formula; system; method; remark; initial-state O 1s binding-energy shift (relative to its element's mean in the defect-free film) [eV]; initial-state O 1s binding-energy shift (relative to the same atom without the defect) [eV]
amorphous InGaZnO4 of low density (5.24 g/cm³); "O atom (bonded to 2 Ga and 1 Zn; 3.21 Å from the defect) at interstitial H (charge -1; as H on metal; nearest metals Ga at 1.6 Å, Zn at 1.8 Å, Ga at 3.0 Å, Zn at 3.2 Å and Ga at 3.3 Å)"; r²SCAN; "not checked against measurements; a learned potential made the glass; usually not the lowest form at this charge; without the cell's charged background, about 0.2 eV higher per unit of positive charge; with the core hole its sign may differ"; -0.10; 0.17